Computed values

Q: What does DFT (PBEsol) give for a slab model of the (10-10) surface of Ta2C (thickness ~8 Å, Ti replacing the outermost Ta atoms) (remark: doubtful: differences from other cells or methods may come from unequal k-meshes, smearings or other settings)?
A: The largest spin moment on one atom is 0.318 μB.

Task: estimate the DFT (PBE) result for Sb substituting for Ge in Sn2HfGeN4 (space group Cm) (1 in 4).
Answer: largest spin moment on one atom 0.133 μB

Task: estimate the DFT (PBEsol) result for a cadmium atom occupying a gallium lattice site (site 2 of 2) in ScGa2AlO6 (space group R3) (on 1 of 8 sublattice sites).
Answer: largest spin moment on one atom 0.095 μB

Q: What does HSE06+D3(BJ) give for a neutral F interstitial in zinc-blende InAs (space group F-43m) (32-atom cell)?
A: The largest spin moment on one atom is 0.111 μB.

Task: estimate the DFT (PBE) result for a (110)-oriented FePt2Hg surface (space group P4/mmm) (6.1 Å thick) (remark: doubtful: differences from other cells or methods may come from unequal k-meshes, smearings or other settings).
Answer: largest spin moment on one atom 3.264 μB

Task: estimate the rev-vdW-DF2 result for a 2D form of FePS3 (space group C2/m) (number of layers: 2).
Answer: largest spin moment on one atom 3.125 μB

Task: estimate the DFT (r2SCAN) result for K2ReI4Cl2 (space group I4/mmm).
Answer: largest spin moment on one atom 2.528 μB

Task: estimate the DFT-LDA result for Na6MnTe4 (space group P63mc).
Answer: largest spin moment on one atom 3.981 μB

Q: What does DFT (PBEsol) give for CrBO3 (space group R-3c)?
A: The largest spin moment on one atom is 2.832 μB.

Q: What does HSEsol give for a neutral Mo vacancy (next to 3 S and 3 Te) in Mo2S3Te (space group P3m1) (24-atom cell)?
A: The largest spin moment on one atom is 0.000 μB.

Q: What does LDA (VWN)+U give for a sheet of NiGa2S4 (space group P-3m1) (2 layers) (remark: not the ground state)?
A: The largest spin moment on one atom is 1.480 μB.

Q: What does DFT (PBEsol) give for EuPd2Si2 (space group I4/mmm)?
A: The largest spin moment on one atom is 6.415 μB.

Q: What does DFT (r2SCAN) give for La3GdPt4Bi4 (space group P-43m)?
A: The largest spin moment on one atom is 7.054 μB.

Measurements on NiF2 (P42/mnm) find an ordered moment of 2 μB (rutile, for Ni).
Task: estimate the DFT (PBEsol) result for rutile-type NiF2.
Answer: largest spin moment on one atom 1.562 μB

Q: What does hybrid DFT (HSE06) give for SrBaRhO4 (space group I4mm) (remark: doubtful)?
A: The largest spin moment on one atom is 0.656 μB.

Task: estimate the DFT (PBEsol) result for olivine-type Mn2SiS4 (space group Pnma) (remark: not the ground state).
Answer: largest spin moment on one atom 4.324 μB